DFT results

r²SCAN+rVV10 predicts that the ligand transfer F* + BF2Cl → Cl* + BF3, which hands Cl to a top Si atom (originally bonded to 3 O and 1 F) on α-cristobalite SiO₂(101) slab with a surface concentration of 4.9 F atoms per nm² (1.63 nm² cell) has a Bader charge of the reacting Si atom at the transition state of 3.31 e, a Bader charge of the reacting F atom at the transition state of -0.88 e, a Bader charge of the reacting B atom at the transition state of 2.44 e and a Bader charge of the reacting Cl atom at the transition state of -0.69 e.
r²SCAN+rVV10 gives the reaction N-SiH3* + N2H4 → N-SiH2(NHNH2)* + H2 (co-reactant's ligand exchange; following N-H* + SiH3(NiPr2) → N-SiH3* + HNiPr2; the grafted Si is bonded to one NH of the surface) on β-Si₃N₄(0001) surface with 6.0 NH₂/nm² and 6.0 NH/nm² (1.50 nm² cell) (remark: the saddle covers only a later part of the step; charges from the smooth valence density) a Bader charge on the reacting Si atom in the transition state of 2.85 e.
r²SCAN+rVV10 predicts that the etch step (*Si)2CH2 + H(g) → (*Si)CH3 + *Si• (H• breaking the C-Si back bond, from the C side; once the site has reacted with 1 H2) on 4H-SiC(0001̄) slab whose top-layer C atoms are each capped with a single H (0.98 nm² cell) (remark: on the hexagonally stacked one of this polytype's two terraces; charges from the smooth valence density) has a Bader charge of the reacting Si atom at the transition state of 2.51 e, a Bader charge of the reacting C atom at the transition state of -1.10 e and a Bader charge of the reacting H atom at the transition state of -0.11 e.